Computed values

Crystal  System  Method  Remark  Switching barrier [meV per formula unit]
vacancy-compensated Al-doped Pca2₁ ZrO₂ (Al on 6.25% of cation sites, vacancies on 1.56% of O sites) with the dopants filling adjacent cation planes normal to b in turn  Zr₃₀Al₂O₆₃ cell at zero stress, most favorable ferroelectric switching path found without constraints in 32 formula units  r2SCAN  not checked against measurements  6.8